At the PET-MAD-S 1.6+D3(BJ) (machine-learned potential) level, Re₃Se₄Cl (P-1) shows a formation energy per atom of -0.58 eV/atom.

According to r2SCAN meta-GGA, YLuTaNbO8 (P2) has a formation energy per atom of -3.54 eV/atom.

According to DFT (PBE), FeCoNi (P3m1) has a formation energy per atom of 0.03 eV/atom.

At the TPSS level, MoS3 (P4/ncc) (remark: doubtful: it includes the strain energy of another functional's geometry) shows a formation energy per atom of -0.29 eV/atom. In experiments on MoS3 (phase not stated), the formation enthalpy is -61.2 kcal/mol (298 K).

At the r2SCAN meta-GGA level, FeCu4Al5 (P4/mmm) (remark: doubtful: it includes the strain energy of another functional's geometry) shows a formation energy per atom of -0.22 eV/atom.

At the WC level, a two-dimensional (2D) nanosheet of AlNbN₂Br₂ (Pm) (1 layer) (remark: doubtful: it includes the strain energy of another functional's geometry) shows a formation energy per atom of -0.93 eV/atom.

According to PW91, ordered In₀.₅Ga₀.₅N (Cm) (remark: doubtful: it includes the strain energy of another functional's geometry) has a formation energy per atom of -0.27 eV/atom.

According to DFT (PBEsol), Ti₂NiSn (Ama2) (remark: doubtful: it includes the strain energy of another functional's geometry) has a formation energy per atom of -0.30 eV/atom.

According to r2SCAN+rVV10, scheelite-type PbMoO₄ has a formation energy per atom of -2.00 eV/atom. In the lab, it shows a formation enthalpy of -1051.9 kJ/mol (wulfenite, 298.15 K).

At the PET-OMAD-S+D3(BJ) (machine-learned potential) level, NbS2Br2 (C2/m) shows a formation energy per atom of -1.11 eV/atom.

According to DFT (PBEsol), Co2B (I4/mcm) has a formation energy per atom of -0.31 eV/atom.

At the PET-OMat-S (machine-learned potential) level, ordered In₀.₇₅Ga₀.₂₅Sb (Cm) shows a formation energy per atom of -0.11 eV/atom.

According to MACE-MPA-0 (machine-learned potential), GeBiSbTe₄ (R3m) (remark: doubtful: it includes the strain energy of another functional's geometry) has a formation energy per atom of -0.18 eV/atom.

At the DFT (PBEsol) level, BN (F-43m) (remark: doubtful: it includes the strain energy of another functional's geometry) shows a formation energy per atom of -1.38 eV/atom. In the lab, BN (F-43m) shows a formation enthalpy of -266.1 kJ/mol, or -1.379 eV/atom (cubic (c-BN), 298 K).

According to MACE-MPA-0 (machine-learned potential), Zn₃SiSe (P3m1) (remark: doubtful: it includes the strain energy of another functional's geometry) has a formation energy per atom of 0.01 eV/atom.

At the MACE-MPA-0+D3(BJ) (machine-learned potential) level, a two-dimensional (2D) nanosheet of Ga₆Se₃TeS₂ shows a formation energy per atom of -0.53 eV/atom.

According to MACE-MPA-0 (machine-learned potential), PtCu₅ (C2/m) has a formation energy per atom of -0.07 eV/atom.

At the revPBE+D3(BJ) level, ordered In₀.₅Al₀.₅P (R3m) (remark: doubtful: it includes the strain energy of another functional's geometry) shows a formation energy per atom of -0.29 eV/atom.

According to DFT (PBEsol), TiGeSi₂O₈ (C2) has a formation energy per atom of -2.57 eV/atom.

At the WC level, AuNiPdSn (P3m1) (remark: doubtful: it includes the strain energy of another functional's geometry) shows a formation energy per atom of -0.07 eV/atom.

According to r2SCAN meta-GGA, TiVCN (P4/mmm) has a formation energy per atom of -1.24 eV/atom.

At the rSCAN level, Ba2S3 (I41md) (remark: doubtful: it includes the strain energy of another functional's geometry) shows a formation energy per atom of -1.92 eV/atom.

At the DFT-LDA level, InGaMgO₄ (R3m) (remark: doubtful: it includes the strain energy of another functional's geometry) shows a formation energy per atom of -2.35 eV/atom.

According to DFT (PBEsol), ordered Sc₀.₆Ga₀.₂Al₀.₁In₀.₁N (Amm2) has a formation energy per atom of -1.32 eV/atom.